Calculated properties

When orthorhombic AuTe₂I (space group Pmma, #51) (+1.2% equibiaxial strain in (001)) is calculated with PBEsol (remark: doubtful), the near-Fermi-level density of states (DOS, window half-width ≈ 0.2 eV) is 0.116 states/eV per atom.

We ran PBE on rhombohedral Hf$_{4}$ZrN$_{5}$ (space group R$\bar{3}$m) (ε$_{biax}$ = -1.5% in the (0001) plane) and found that its near-Fermi-level density of states (DOS, window half-width ≈ 0.2 eV) is 0.312 states/eV per atom, its E$_{strain}$ is 7.729 meV/atom and its mean in-plane stress (negative in compression) is -7.224 GPa.

When orthorhombic Mo$_{3}$Fe$_{3}$Sn$_{2}$ (space group Amm2) (under uniaxial strain of -1.2% in the [001] direction) is calculated with PBE, the near-Fermi-level density of states (DOS, window half-width ≈ 0.2 eV) is 0.581 states/eV per atom, the spin polarization near the Fermi level is 5.11 % and the max. atomic spin moment m$_{s}$ is 2.457 μ_B.

When CrSb (space group P63/mmc) (on the lattice of TiSb) is calculated with r2SCAN+rVV10, the near-Fermi-level density of states (DOS, window half-width ≈ 0.2 eV) is 0.467 states/eV per atom, the spin polarization near the Fermi level is 69.20 % and the max. atomic spin moment m$_{s}$ is 3.392 μ_B. In experiments on unstrained CrSb (hexagonal, P63/mmc), the ordered moment is 2.7 μB (for Cr, neutron diffraction).

When tetragonal Li$_{2}$Be$_{2}$CTe (space group P4mm) is calculated with PBE+D3(BJ), the near-Fermi-level density of states (DOS, window half-width ≈ 0.2 eV) is 0.165 states/eV per atom.

We ran r2SCAN+rVV10 on cubic Ag$_{2}$CoSb (space group Fm$\bar{3}$m) (remark: not the ground state) and found that its near-Fermi-level density of states (DOS, window half-width ≈ 0.2 eV) is 0.248 states/eV per atom, its mean Fermi velocity ⟨v$_{F}$⟩ is 5.473 10⁵ m/s, its spin polarization near the Fermi level is 12.20 % and its max. atomic spin moment m$_{s}$ is 1.954 μ_B.

We ran TPSS on tetragonal SrSnO$_{2}$S (space group P4/mmm) (at a pressure of 3 GPa) (remark: doubtful) and found that its near-Fermi-level density of states (DOS, window half-width ≈ 0.2 eV) is 0.028 states/eV per atom.

We ran GFN1-xTB (tight binding) on a two-dimensional structure of Mo₃ReS₈ (isotropic in-plane strain of +1%) and found that its near-Fermi-level density of states (DOS, window half-width ≈ 0.2 eV) is 0.288 states/eV per atom, its E$_{strain}$ is 1.942 meV/atom and its average in-plane stress (tensile positive) is 1.009 N/m.

When orthorhombic CuSe$_{2}$ (space group Pnnm) (ε$_{biax}$ = -1.6% in the (001) plane) is calculated with PBEsol, the near-Fermi-level density of states (DOS, window half-width ≈ 0.2 eV) is 0.487 states/eV per atom, the E$_{strain}$ is 3.896 meV/atom and the mean in-plane stress (negative in compression) is -2.160 GPa.

When Bi (space group P4/nmm) (at 2 GPa) is calculated with SCAN (remark: doubtful), the near-Fermi-level density of states (DOS, window half-width ≈ 0.2 eV) is 0.530 states/eV per atom and the mean Fermi velocity ⟨v$_{F}$⟩ is 14.36 10⁵ m/s.

When hexagonal Al$_{2}$AgCu (space group P$\bar{6}$m2) (with the lattice vectors of Co$_{2}$AgCu) is calculated with LDA, the near-Fermi-level density of states (DOS, window half-width ≈ 0.2 eV) is 0.293 states/eV per atom and the mean Fermi velocity ⟨v$_{F}$⟩ is 7.993 10⁵ m/s.

We ran PBE on a nanosheet of Re$_{2}$S$_{3}$Se and found that its near-Fermi-level density of states (DOS, window half-width ≈ 0.2 eV) is 0.279 states/eV per atom.

When a nanosheet of Ta$_{2}$SiS$_{2}$ is calculated with LDA, the near-Fermi-level density of states (DOS, window half-width ≈ 0.2 eV) is 0.359 states/eV per atom.

When MgLa2MoO6 (space group R-3) is calculated with PBE, the near-Fermi-level density of states (DOS, window half-width ≈ 0.2 eV) is 0.467 states/eV per atom and the spin polarization near the Fermi level is 100 %.

When trigonal Li$_{2}$CoNiO$_{4}$ (space group P$\bar{3}$m1) is calculated with PBEsol, the near-Fermi-level density of states (DOS, window half-width ≈ 0.2 eV) is 0.470 states/eV per atom, the spin polarization near the Fermi level is 82.64 % and the max. atomic spin moment m$_{s}$ is 0.786 μ_B.

We ran PBE on Ti6IrCu (space group Pm-3) and found that its near-Fermi-level density of states (DOS, window half-width ≈ 0.2 eV) is 1.332 states/eV per atom.

We ran LDA on Ti4NbN5 (space group I4/mmm) (on the lattice of Hf4NbN5) (remark: doubtful) and found that its near-Fermi-level density of states (DOS, window half-width ≈ 0.2 eV) is 0.528 states/eV per atom.

When tetragonal SnNbGe$_{2}$ (space group P$\bar{4}$m2) is calculated with PBEsol, the near-Fermi-level density of states (DOS, window half-width ≈ 0.2 eV) is 0.763 states/eV per atom and the mean Fermi velocity ⟨v$_{F}$⟩ is 3.569 10⁵ m/s.

We ran PBEsol on Ba2TiRuO6 (space group P4/mmm) and found that its near-Fermi-level density of states (DOS, window half-width ≈ 0.2 eV) is 0.392 states/eV per atom.

When Hf4Ta3 (space group Imm2) (at 6 GPa) is calculated with AM05, the near-Fermi-level density of states (DOS, window half-width ≈ 0.2 eV) is 1.257 states/eV per atom.

We ran LAK on orthorhombic Si$_{4}$C$_{3}$Ge (space group Amm2) (under uniaxial strain of +1.6% in the [010] direction) and found that its near-Fermi-level density of states (DOS, window half-width ≈ 0.2 eV) is 0.091 states/eV per atom.

When MoB (space group I41/amd) is calculated with PBE (remark: doubtful: the average over energy may be far from the value at the Fermi level itself, and can even change the other way), the near-Fermi-level density of states (DOS, window half-width ≈ 0.2 eV) is 0.318 states/eV per atom.

We ran PBE on In4PAsSb2 (space group Cm) (+3% biaxial strain in the (001) plane) (remark: doubtful) and found that its near-Fermi-level density of states (DOS, window half-width ≈ 0.2 eV) is 0.037 states/eV per atom.

When hexagonal SnMoSe$_{2}$Te$_{2}$ (space group P$\bar{6}$m2) is calculated with LDA, the near-Fermi-level density of states (DOS, window half-width ≈ 0.2 eV) is 0.315 states/eV per atom.

When tetragonal Zr$_{2}$Ag (space group I4/mmm) (at a pressure of 1.5 GPa) is calculated with r²SCAN, the near-Fermi-level density of states (DOS, window half-width ≈ 0.2 eV) is 0.556 states/eV per atom and the mean Fermi velocity ⟨v$_{F}$⟩ is 4.611 10⁵ m/s.

When orthorhombic RuIrGeSi (space group Pmn2$_{1}$) is calculated with r2SCAN+rVV10, the near-Fermi-level density of states (DOS, window half-width ≈ 0.2 eV) is 0.260 states/eV per atom.

When hexagonal Ti$_{9}$Nb (space group P$\bar{6}$m2) (under uniaxial strain of -1.5% in the [0001] direction) is calculated with PBEsol, the near-Fermi-level density of states (DOS, window half-width ≈ 0.2 eV) is 1.257 states/eV per atom, the E$_{strain}$ is 2.100 meV/atom and the uniaxial stress (tension positive) is -2.259 GPa.

We ran PBE on β′-AgZn (space group Pm$\bar{3}$m) (ε$_{biax}$ = +2% in the (001) plane) and found that its near-Fermi-level density of states (DOS, window half-width ≈ 0.2 eV) is 0.251 states/eV per atom, its mean Fermi velocity ⟨v$_{F}$⟩ is 13.99 10⁵ m/s, its E$_{strain}$ is 2.342 meV/atom and its mean in-plane stress (negative in compression) is 1.665 GPa.

We ran r²SCAN on tetragonal Ni$_{8}$CO (space group P4/mmm) (non-spin-polarized) and found that its near-Fermi-level density of states (DOS, window half-width ≈ 0.2 eV) is 1.415 states/eV per atom and its ΔE relative to the ferromagnetic (FM) start is 34.91 meV per Ni atom.

When NaCl-type ScSe is calculated with PBEsol, the near-Fermi-level density of states (DOS, window half-width ≈ 0.2 eV) is 0.587 states/eV per atom and the mean Fermi velocity ⟨v$_{F}$⟩ is 6.723 10⁵ m/s.

We ran PBEsol on trigonal CuGaS$_{2}$ (space group P3m1) and found that its near-Fermi-level density of states (DOS, window half-width ≈ 0.2 eV) is 0.102 states/eV per atom.

When orthorhombic NiFe (space group Pmmn) (ε$_{biax}$ = +2% in the (001) plane) is calculated with LDA (VWN), the near-Fermi-level density of states (DOS, window half-width ≈ 0.2 eV) is 0.996 states/eV per atom, the mean Fermi velocity ⟨v$_{F}$⟩ is 2.607 10⁵ m/s, the spin polarization near the Fermi level is -49.80 % and the max. atomic spin moment m$_{s}$ is 2.489 μ_B. Measurements on unstrained Fe0.5Ni0.5 (alloy, Fm-3m) find an ordered moment of 2.6 μB (for Fe, neutron diffraction and magnetometry).